First-principles data

Ag in C2/m, biaxially strained by +2.4% in the (001) plane, cell otherwise fixed by DFT (PBE) => density of states within about 0.2 eV of the Fermi level 0.284 states/eV per atom, mean Fermi velocity 13.71 10⁵ m/s, energy relative to the unstrained cell 9.715 meV/atom, mean in-plane stress, positive in tension 3.976 GPa
CoPd₂Pt in P2/m by DFT (PBEsol) => density of states within about 0.2 eV of the Fermi level 1.354 states/eV per atom, mean Fermi velocity 2.762 10⁵ m/s, spin polarisation near the Fermi level -56.93 %, largest spin moment on one atom 2.018 μB, Drude plasma energy (mean over directions) 6.051 eV, resistivity times mean free path, ρλ (mean over directions) 6.131 10⁻¹⁶ Ω m²
Sn2Si4CGe5 in Cm, at 6 GPa by DFT (PBE) => density of states within about 0.4 eV of the Fermi level 0.134 states/eV per atom
A15 Mo3Os in Pm-3n, -1.2% biaxial strain in the (001) plane by DFT (PBE) => calculated band gap 0.00 eV [experimental value: unstrained Mo3Os (A15, Pm-3n): band gap 0 eV (a metal, no gap)]
MnS in P63/mmc, at 20 GPa by DFT (PBEsol) => density of states within about 0.2 eV of the Fermi level 0.447 states/eV per atom, mean Fermi velocity 2.870 10⁵ m/s, largest spin moment on one atom 2.091 μB [experimental value: MnS (α, Fm-3m) at ambient pressure: ordered moment 5 μB (for Mn, low temperature, neutron diffraction)]
GaAl₃AsSb₃ in Cm, +1% (100) biaxial strain by GLLB-SC => calculated smallest direct gap 0.946 eV
CrWN2 in P-6m2, -1.5% biaxial strain in the (0001) plane, other dimensions held by PET-OMat-S (machine-learned potential) => energy relative to the unstrained cell 8.189 meV/atom, mean in-plane stress, positive in tension -9.149 GPa
GaSbP₂ in P-4m2, under an applied pressure of 1.5 GPa by MACE-MPA-0 (machine-learned potential) (remark: without LO-TO splitting) => highest zone-center phonon 279 cm-1
24R-SiC in R3m, +1.2% (0001) biaxial strain by DFT-LDA => mean in-plane stress, positive in tension 6.986 GPa
rock-salt AgCl in Fm-3m by GLLB-SC => hole mass (harmonic mean over directions) 0.753 m_e
Pt5SSe6Te3 in P3m1 by r²SCAN+rVV10 => density of states within about 0.4 eV of the Fermi level 0.319 states/eV per atom
RbAgO in P4/nmm, on the lattice of RbKO by DFT (PBEsol) => mean distance to the nearest neighbour 2.202 Å, mean distance from the Ag site to its first shell of neighbours 1.974 Å
cubic perovskite CaMoO3 in Pm-3m by PET-MAD-S 1.6 (machine-learned potential) => bulk modulus 190 GPa
Pd₃NiGe₄ in Pm, under an applied pressure of 5 GPa by r2SCAN meta-GGA => density of states within about 0.2 eV of the Fermi level 0.248 states/eV per atom
InSe in Pnnm by DFT (PBEsol) => volume 25.5 Å³/atom
Sc₃InN₄ in C2/m, -0.5% (001) biaxial strain by DFT (PBE) => volume 11.8 Å³/atom